Computed values

With a learned potential, harmonic, on a structure that the potential relaxed and DFT didn't, we obtain for Na2BaSiO4 (I-42m) a lowest optical phonon at Γ (negative if imaginary) by a learned potential of 133 cm⁻¹, a highest phonon at Γ without the LO shift by a learned potential of 868 cm⁻¹, a lowest phonon among the waves that double the cell (negative if imaginary) by a learned potential of 54 cm⁻¹, a most imaginary phonon (negative, or 0 if there is none) by a learned potential of 0 cm⁻¹, a top of the phonon spectrum by a learned potential of 960 cm⁻¹ and a mean phonon frequency by a learned potential of 362 cm⁻¹.